Crystal, Space group, Case, Theory, Remark, Result, experiment
CaCu2S2, P-3m1, "(11-20) slab, 15.4 Å film", LDA, -, ionization energy 4.3 eV, -
BaV3O8, R-3, "chlorine replacing oxygen (3-fold site), 1 in 24", AM05, -, density of states within about 0.4 eV of the Fermi level 0.316 states/eV per atom; spin polarisation near the Fermi level 90.65 %; net spin moment of the cell 4 μB; largest spin moment on one atom 1.132 μB, -
Sc6CuTe2, P-62m, "neutral tellurium vacancy defect, 27-atom cell, from the pure elements", PET-OMAD-S (machine-learned potential), -, defect formation energy 4.2 eV, -
rhombohedral diarsenic tritelluride, -, "two-dimensional (2D) nanosheet, 1 layer", r²SCAN+D3(BJ), -, ionization energy 5.0 eV, -
BaCaZnAs2, Cmc21, "(110) slab, 8.4 Å film", HSE06, -, calculated band gap 1.7 eV, -
Ti12AgIn3, P4/mmm, "cadmium replacing indium (site 2 of 2), 1 in 6", r²SCAN+SOC, doubtful: it includes the strain energy of another functional's geometry, substitution energy 0.8 eV, -
PtSeTe, P-3m1, -, rev-vdW-DF2, -, volume 23 Å³/atom, -
K2AgAuTe2, P-6m2, "(11-20) slab, 7.0 Å film", r2SCAN, -, ionization energy 4.6 eV, -
BaGa5, P6/mmm, -, r²SCAN+SOC, doubtful: it includes the strain energy of another functional's geometry, energy of formation -0.3 eV/atom, -
Ga5Al3AsSb7, Pmm2, "silicon replacing aluminum (site 2 of 3), 1 in 6", PET-MAD-S 1.6+D3(BJ) (machine-learned potential), -, substitution energy 0.8 eV, -
calcium diiodide, R-3m, -, HSEsol, -, calculated band gap 4.6 eV, CaI2 (P-3m1): band gap 6.0 eV
RhCo2Ir6, Immm, -, MACE-MPA-0 (machine-learned potential), -, transverse speed of sound in a polycrystal 3.207 km/s; elastic Debye temperature 443.5 K, -
PtTe2, P-3m1, "Ge substituting for Pt, 1 in 9", HSE06, -, density of states within about 0.4 eV of the Fermi level 0.244 states/eV per atom, -
Ir5InAl4, P4/mmm, "(101) slab, 8.8 Å film", BLYP, -, density of states within about 0.2 eV of the Fermi level 0.454 states/eV per atom, -
YScCu2O4, P-3m1, "(11-20) surface, 6.7 Å film", HSE06, -, surface energy 0.9 J/m2, -
Ta3SiGe5, C2, -, r2SCAN, -, bulk modulus 169 GPa, -